PBEsol on r²SCAN geometries predicts that dissolved Cr in TiN (Fm-3m) (rich limits set by the pure elements or spontaneous vacancies, ignoring other compounds) (remark: not checked against measurements) has an equilibrium activation energy of diffusion as an interstitial, from its most stable site (Ti-rich) of 6.25 eV and an equilibrium activation energy of diffusion as an interstitial, from its most stable site (N-rich) of 8.79 eV.
r²SCAN predicts that solute Pt atoms in hexagonal titanium diboride (P6/mmm, #191) (rich limits set by the pure elements or spontaneous vacancies, ignoring other compounds) (remark: not checked against measurements; may not be converged with the cell's size; this route is in doubt) has an equilibrium activation energy of diffusion as an interstitial, from its most stable site (Ti-rich) of 8.25 eV and an equilibrium activation energy of diffusion as an interstitial, from its most stable site (B-rich) of 9.30 eV.
PBEsol on r²SCAN geometries predicts that solute Ga atoms in tetragonal molybdenum disilicide (I4/mmm, #139) (rich limits set by the pure elements or spontaneous vacancies, ignoring other compounds) (remark: not checked against measurements; may not be converged with the cell's size; this route is in doubt) has an equilibrium activation energy of diffusion as an interstitial, from its most stable site (Mo-rich) of 6.18 eV and an equilibrium activation energy of diffusion as an interstitial, from its most stable site (Si-rich) of 5.28 eV.
optB86b-vdW on r²SCAN geometries predicts that solute Cr atoms in cubic hafnium nitride (Fm3̄m, #225) (rich limits set by the pure elements or spontaneous vacancies, ignoring other compounds) (remark: not checked against measurements) has an equilibrium activation energy of diffusion as an interstitial, from its most stable site (Hf-rich) of 6.14 eV and an equilibrium activation energy of diffusion as an interstitial, from its most stable site (N-rich) of 7.80 eV.
r²SCAN predicts that solute V atoms in hexagonal tantalum nitride (P6̄m2, #187) (rich limits set by the pure elements or spontaneous vacancies, ignoring other compounds) (remark: not checked against measurements) has an equilibrium activation energy of diffusion as an interstitial, from its most stable site (Ta-rich) of 12.32 eV and an equilibrium activation energy of diffusion as an interstitial, from its most stable site (N-rich) of 14.97 eV.
RPBE on r²SCAN geometries predicts that dissolved Na in MoC (P-6m2) (rich limits set by the pure elements or spontaneous vacancies, ignoring other compounds) (remark: not checked against measurements) has an equilibrium activation energy of diffusion as an interstitial, from its most stable site (Mo-rich) of 5.56 eV and an equilibrium activation energy of diffusion as an interstitial, from its most stable site (C-rich) of 5.93 eV.
RPBE on r²SCAN geometries gives solute Ga atoms in orthorhombic molybdenum mononitride (Pnma, #62) (rich limits set by the pure elements or spontaneous vacancies, ignoring other compounds) (remark: not checked against measurements; the perfect host can distort, which makes this less sure; this route is in doubt) an equilibrium activation energy of diffusion as an interstitial, from its most stable site (Mo-rich) of 7.21 eV and an equilibrium activation energy of diffusion as an interstitial, from its most stable site (N-rich) of 7.65 eV.
PBEsol on r²SCAN geometries predicts that solute In atoms in orthorhombic dinickel silicide (Pnma, #62) (rich limits set by the pure elements or spontaneous vacancies, ignoring other compounds) (remark: not checked against measurements) has an equilibrium activation energy of diffusion as an interstitial, from its most stable site (Ni-rich) of 6.75 eV and an equilibrium activation energy of diffusion as an interstitial, from its most stable site (Si-rich) of 4.88 eV.
r²SCAN predicts that solute Ir atoms in cubic trinickel silicide (Pm3̄m, #221) (rich limits set by the pure elements or spontaneous vacancies, ignoring other compounds) (remark: not checked against measurements) has an equilibrium activation energy of diffusion as an interstitial, from its most stable site (Ni-rich) of 4.99 eV and an equilibrium activation energy of diffusion as an interstitial, from its most stable site (Si-rich) of 5.57 eV.
r²SCAN predicts that solute Cr atoms in trigonal diniobium nitride (P3̄1m, #162) (rich limits set by the pure elements or spontaneous vacancies, ignoring other compounds) (remark: not checked against measurements) has an equilibrium activation energy of diffusion as an interstitial, from its most stable site (Nb-rich) of 4.92 eV and an equilibrium activation energy of diffusion as an interstitial, from its most stable site (N-rich) of 6.50 eV.
PBEsol on r²SCAN geometries gives solute In atoms in orthorhombic rhodium silicide (Pnma, #62) (rich limits set by the pure elements or spontaneous vacancies, ignoring other compounds) (remark: not checked against measurements) an equilibrium activation energy of diffusion as an interstitial, from its most stable site (Rh-rich) of 5.70 eV and an equilibrium activation energy of diffusion as an interstitial, from its most stable site (Si-rich) of 4.66 eV.
PBEsol on r²SCAN geometries gives solute Ga atoms in tetragonal tungsten disilicide (I4/mmm, #139) (rich limits set by the pure elements or spontaneous vacancies, ignoring other compounds) (remark: not checked against measurements; may not be converged with the cell's size; a lower, disordered structure isn't counted; this route is in doubt) an equilibrium activation energy of diffusion as an interstitial, from its most stable site (W-rich) of 6.94 eV and an equilibrium activation energy of diffusion as an interstitial, from its most stable site (Si-rich) of 6.27 eV.
PBEsol on r²SCAN geometries gives dissolved Ge in WN (Pm-3m) (rich limits set by the pure elements or spontaneous vacancies, ignoring other compounds) (remark: not checked against measurements) an equilibrium activation energy of diffusion as an interstitial, from its most stable site (W-rich) of 4.89 eV and an equilibrium activation energy of diffusion as an interstitial, from its most stable site (N-rich) of 4.89 eV.
PBEsol on r²SCAN geometries gives solute Re atoms in orthorhombic titanium disilicide (Cmcm, #63) (rich limits set by the pure elements or spontaneous vacancies, ignoring other compounds) (remark: not checked against measurements) an equilibrium activation energy of diffusion as an interstitial, from its most stable site (Ti-rich) of 5.53 eV and an equilibrium activation energy of diffusion as an interstitial, from its most stable site (Si-rich) of 5.64 eV.
optB86b-vdW on r²SCAN geometries predicts that dissolved Fe in TaSi2 (P6222) (rich limits set by the pure elements or spontaneous vacancies, ignoring other compounds) (remark: not checked against measurements) has an equilibrium activation energy of diffusion as an interstitial, from its most stable site (Ta-rich) of 3.55 eV and an equilibrium activation energy of diffusion as an interstitial, from its most stable site (Si-rich) of 3.71 eV.
PBEsol on r²SCAN geometries gives solute Ga atoms in cubic zirconium nitride (Fm3̄m, #225) (rich limits set by the pure elements or spontaneous vacancies, ignoring other compounds) (remark: not checked against measurements) an equilibrium activation energy of diffusion as an interstitial, from its most stable site (Zr-rich) of 7.79 eV and an equilibrium activation energy of diffusion as an interstitial, from its most stable site (N-rich) of 9.85 eV.
RPBE on r²SCAN geometries predicts that solute Cr atoms in cubic cobalt disilicide (Fm3̄m, #225) (rich limits set by the pure elements or spontaneous vacancies, ignoring other compounds) (remark: not checked against measurements) has an equilibrium activation energy of diffusion as an interstitial, from its most stable site (Co-rich) of 2.96 eV and an equilibrium activation energy of diffusion as an interstitial, from its most stable site (Si-rich) of 2.96 eV.
r²SCAN gives solute Si atoms in hexagonal molybdenum phosphide (P6̄m2, #187) (rich limits set by the pure elements or spontaneous vacancies, ignoring other compounds) (remark: not checked against measurements) an equilibrium activation energy of diffusion as an interstitial, from its most stable site (Mo-rich) of 6.37 eV and an equilibrium activation energy of diffusion as an interstitial, from its most stable site (P-rich) of 4.96 eV.
RPBE on r²SCAN geometries predicts that solute Sb atoms in cubic tantalum carbide (Fm3̄m, #225) (rich limits set by the pure elements or spontaneous vacancies, ignoring other compounds) (remark: not checked against measurements) has an equilibrium activation energy of diffusion as an interstitial, from its most stable site (Ta-rich) of 11.70 eV and an equilibrium activation energy of diffusion as an interstitial, from its most stable site (C-rich) of 12.11 eV.
r²SCAN gives solute Ta atoms in cubic titanium carbide (Fm3̄m, #225) (rich limits set by the pure elements or spontaneous vacancies, ignoring other compounds) (remark: not checked against measurements; this route is in doubt) an equilibrium activation energy of diffusion as an interstitial, from its most stable site (Ti-rich) of 12.36 eV and an equilibrium activation energy of diffusion as an interstitial, from its most stable site (C-rich) of 13.16 eV.
r²SCAN predicts that dissolved Pd in NbSi2 (P6222) (rich limits set by the pure elements or spontaneous vacancies, ignoring other compounds) (remark: not checked against measurements) has an equilibrium activation energy of diffusion as an interstitial, from its most stable site (Nb-rich) of 3.63 eV and an equilibrium activation energy of diffusion as an interstitial, from its most stable site (Si-rich) of 3.44 eV.
optB86b-vdW on r²SCAN geometries predicts that solute Co atoms in orthorhombic zirconium disilicide (Cmcm, #63) (rich limits set by the pure elements or spontaneous vacancies, ignoring other compounds) (remark: not checked against measurements) has an equilibrium activation energy of diffusion as an interstitial, from its most stable site (Zr-rich) of 3.60 eV and an equilibrium activation energy of diffusion as an interstitial, from its most stable site (Si-rich) of 3.60 eV.